Na3Lu5Au2O10 (R-3m) (gap: HSE06, wavelength: 589, thickness: 500) was studied in r2SCAN with independent particles and HSE06's gap, at 589 nm, where its refractive index n at 589 nm (below the direct band gap) equals 2.17 and its double refraction at 589 nm (if that is longer than the direct-gap wavelength) equals 0.189.
CaRhF6 (R-3) was studied in r2SCAN meta-GGA, where its ρ_calc equals 3.66 g/cm^3, its energy relative to the most stable decomposition products equals -31 meV atom⁻¹ and its crystal binding energy relative to isolated atoms equals 4.27 eV atom⁻¹.
Within DFT (PBE), LiB2O3F (P21) is found to have a total magnetic moment per atom of 0.00 Bohr magnetons per atom.
Y4Cu7Be2Si7 (P1) was studied in DFT (PBE), where its ρ_calc equals 5.46 g/cm^3, its energy relative to the most stable decomposition products equals 24 meV atom⁻¹, its crystal binding energy relative to isolated atoms equals 4.58 eV atom⁻¹ and its density of states at the Fermi energy equals 0.28 per eV per atom.
Within HSE06 hybrid DFT, TlCuMnS2 (P4/nmm) is found to have a bandgap calculated with the HSE06 hybrid functional of 0.05 eV.
Within r2SCAN meta-GGA, V3RuP4 (Pmna) is found to have a ρ_calc of 5.87 g/cm^3, an energy relative to the most stable decomposition products of 56 meV atom⁻¹, a crystal binding energy relative to isolated atoms of 5.03 eV atom⁻¹ and a density of states at the Fermi energy of 0.47 per eV per atom.
Mg(OH)F (Pnma) was studied in DFT (PBE), where its theoretical band gap equals 4.75 eV.
SmZn4 (C2/m) was studied in DFT (PBE), where its atomic volume equals 18.1 A^3/atom.
Ba2CrMn3P4 (P42/mcm) was studied in r2SCAN+rVV10 (remark: the magnetic order is undecided), where its total magnetic moment per atom equals 0.00 Bohr magnetons per atom.
Within r2SCAN+U, La2MgCoO6 (P21/c) (remark: the magnetic order is undecided) is found to have a maximum local moment m_max of 2.34 μB, a volume magnetization μ_0M of 0.29 T and a magnetic energy difference ΔE = E_other − E_FM (lowest-energy other order) of 0.0 meV per magnetic atom.
Within r2SCAN meta-GGA, Y3Pt5Al6 (P-3m1) is found to have a ρ_calc of 8.66 g/cm^3, an energy relative to the most stable decomposition products of 227 meV atom⁻¹, a crystal binding energy relative to isolated atoms of 5.42 eV atom⁻¹ and a density of states at the Fermi energy of 0.53 per eV per atom.
Within r2SCAN+rVV10, PbCl2·2H2O (P21) is found to have a formation enthalpy of -1.19 eV atom⁻¹.
Within r2SCAN meta-GGA, MnHfO3 (Pnma) is found to have a maximum local moment m_max of 4.11 μB, a volume magnetization μ_0M of 0.00 T and a magnetic energy difference ΔE = E_other − E_FM (lowest-energy other order) of -25 meV per magnetic atom.
Within r2SCAN meta-GGA, La2AsTe (I41/amd) is found to have a total magnetic moment per atom of 0.00 Bohr magnetons per atom.
Within r2SCAN+rVV10, GdPt2Cu3 (R3m) (remark: the magnetic order is undecided) is found to have a total magnetic moment per atom of 1.18 Bohr magnetons per atom.
Within r2SCAN meta-GGA, MoB3P5 (P63mc) (spin polarization neglected) is found to have a modulus of rigidity (G) of 138 GPa and a Young's modulus E of 322 GPa.